Simulation summary

yttrium iridium oxide (Y$_{3}$IrO$_{6}$) [P2$_{1}$/c] was studied in hybrid DFT (HSE06), where its formation enthalpy equals -2.9 eV/atom. Within DFT (r2SCAN), the (001) surface of CuVS3 [Pnma] is found to have a γ$_{surf}$ of 0.1 J m⁻².